First-principles data

According to r2SCAN50, Ba$_{2}$BiSb$_{3}$S$_{8}$ [No. 8] has a theoretical E$_{g}$ of 3.81 eV.
At the DFT-r2SCAN level, dimagnesium tricarbide [No. 58] (+2% biaxial strain in the (001) plane, other dimensions held) shows a theoretical E$_{g}$ of 1.84 eV.
According to DFT-r2SCAN, MgAg$_{2}$F$_{8}$ [No. 97] has a strong-absorption onset (α = 10 μm⁻¹) of 2.186 eV, a real part of the complex refractive index at 589 nm of 2.325, a real part of the complex refractive index at 193 nm of 0.775 and an extinction coefficient at 193 nm of 0.045.
According to TASK, Al7Sb5As2 [R3m] (+2% biaxial strain in the (0001) plane, other dimensions held) has an electron effective mass m* of 0.24 m_e.